Simulation summary

When rhombohedral Rb$_4$HgAs$_2$ in R$\bar{3}$m, rhombohedral is calculated with r2SCAN+rVV10 shifted to the HSE06 gap, the static index of refraction (electronic only) is 2.34, the electronic contribution to the dielectric constant is 5.46, the refractive index at a wavelength of 589 nm is 2.96, the Δn (long-wavelength limit) is 0.649, the birefringence Δn at 589 nm is 1.108 and the direct absorption edge (α = 1 μm⁻¹) is 2.04 eV.
When Co2Pd2Pt5 in P-1 is calculated with r2SCAN, the logarithmic derivative of the magnetic moment with respect to volume is -0.05 and the bulk modulus under hydrostatic loading is 216 GPa.
When tetragonal ScCu$_2$Sn$_2$ in I4/mmm, tetragonal is calculated with r2SCAN, the D(E$_F$) is 0.27 per eV per atom.
We ran r2SCAN on YAg3S3 in R-3 and found that its ΔE$_f$ is -0.9 eV per atom.
We ran r2SCAN shifted to the HSE06 gap on orthorhombic Zn$_2$InTaN$_4$ in Pmn2$_1$, orthorhombic and found that its static index of refraction (electronic only) is 2.40, its electronic contribution to the dielectric constant is 5.76, its refractive index at a wavelength of 589 nm is 2.49, its Δn (long-wavelength limit) is 0.053, its birefringence Δn at 589 nm is 0.066 and its ν$_d$ is 21.
When rhombohedral Sr$_2$Cu$_6$Zn$_3$ in R$\bar{3}$c, rhombohedral is calculated with r2SCAN, the minimum Cu–Zn interatomic distance is 2.46 Å and the minimum Sr–Cu interatomic distance is 3.06 Å.
When monoclinic CoSbTe in P2/m, monoclinic is calculated with HSE06, the theoretical energy band gap is 0.0 eV.
We ran r2SCAN on Li5PaSe5 in C2/m and found that its distance to the convex hull is 41 meV atom⁻¹, its atomization energy per atom is 3.90 eV per atom, its theoretical density is 4.25 g cm⁻³ and its formation energy E$_f$ calculated with spin–orbit coupling (SOC) is -1.461 eV per atom.
We ran r2SCAN on tetragonal La$_2$Ir$_3$ZnAl$_4$ in P$\bar{4}$m2, tetragonal and found that its resistivity–mean free path product along the worst axis is 22.4 ×10⁻¹⁶ Ω m².
When monoclinic Tl$_2$LaBiSe$_4$ in P2/m, monoclinic is calculated with r2SCAN+rVV10, the average QTAIM charge of Tl is 0.56 e, the average QTAIM charge of La is 1.82 e, the average QTAIM charge of Bi is 1.16 e and the average QTAIM charge of Se is -1.02 e.
When tetragonal CsRbEu$_2$Bi$_2$ in P4mm, tetragonal is calculated with r2SCAN+U, the mean local plus induced spin moment per Eu atom is 6.94 Bohr magnetons.
We ran r2SCAN on Sc3Ag4Si4 in Immm and found that its average QTAIM atomic volume of Sc is 12.1 Å^3, its average QTAIM atomic volume of Ag is 20.6 Å^3 and its average QTAIM atomic volume of Si is 20.0 Å^3.
We ran r2SCAN on tetragonal Sc$_4$GaS$_3$ in I4/mmm, tetragonal and found that its per-atom electron population of the occupied S(3p) states is 4.8 and its occupied S 3p band center relative to the Fermi level is -5.12 eV.
When monoclinic La$_4$AsPSe$_2$ in P2/m, monoclinic is calculated with r2SCAN+rVV10, the volume-normalised absorption cross-section of a small spherical particle in water over 400–700 nm is 8.6 μm²/μm³ and the volume-normalised absorption cross-section of a small spherical particle in water over 700–1350 nm is 23 μm²/μm³.
We ran r2SCAN on tetragonal Fe$_2$NiZn in P4mm, tetragonal and found that its minimum Fe–Ni interatomic distance is 2.49 Å, its minimum Ni–Zn interatomic distance is 2.51 Å and its nearest-neighbour spacing d(Fe–Fe) is 2.55 Å.
When tetragonal CaIrGa$_6$ in P4/mmm, tetragonal is calculated with r2SCAN, the reflectance at 450 nm is 52 %, the reflectance at 550 nm is 52 %, the reflectance at 633 nm is 57 % and the reflectance at 650 nm is 59 %.
We ran r2SCAN+rVV10 on monoclinic C$_{14}$H$_{10}$O$_4$S$_2$ in C2/c, monoclinic and found that its theoretical energy band gap is 2.5 eV.
We ran r2SCAN on tetragonal Ba$_2$AgGa$_4$Al$_3$ in P$\bar{4}$m2, tetragonal and found that its real part of the dielectric constant at a wavelength of 633 nm is 1.7 and its imaginary permittivity ε″ at 633 nm is 23.
We ran r2SCAN+rVV10 on monoclinic La$_6$GeAs$_2$S$_3$ in C2/m, monoclinic and found that its principal EFG component V$_{zz}$ at the Ge site is 0.79 ×10²¹ V/m², its Ge-site field-gradient asymmetry parameter is 0.48, its magnitude of e²qQ/h at the Ge site is 3.73 MHz, its highest nuclear quadrupole resonance frequency of germanium is 0.610 MHz, its principal EFG component V$_{zz}$ at the As site is 1.54 ×10²¹ V/m² and its As-site field-gradient asymmetry parameter is 0.39.
When trigonal Ba$_2$Cd$_2$O$_2$TeS in P3m1, trigonal is calculated with r2SCAN+rVV10, the energy spacing of the two uppermost valence bands is 0.00 eV.
When UNSe in P4/nmm is calculated with r2SCAN, the cell volume per atom is 17 Å³ per atom.
We ran r2SCAN on monoclinic MgPdGa$_6$ in C2/m, monoclinic and found that its minimum Pd–Ga interatomic distance is 2.57 Å, its nearest-neighbour spacing d(Ga–Ga) is 2.58 Å and its minimum Mg–Pd interatomic distance is 2.78 Å.
When trigonal KTlMo$_2$O$_8$ in P$\bar{3}$m1, trigonal is calculated with r2SCAN, the theoretical smallest valence-to-conduction band separation at the same k-point is 3.63 eV and the theoretical band gap including spin-orbit coupling is 3.65 eV.
When YAg6F12 in R-3 is calculated with r2SCAN, the ratio of bulk to shear moduli (K/G) is 4.81, the P-wave velocity V$_P$ is 3.75 km s⁻¹, the transverse speed of sound is 1.51 km s⁻¹, the v$_m$ is 1.71 km s⁻¹, the Debye temperature T$_D$ is 206 K and the minimum lattice contribution to the thermal conductivity is 0.61 W m⁻¹ K⁻¹.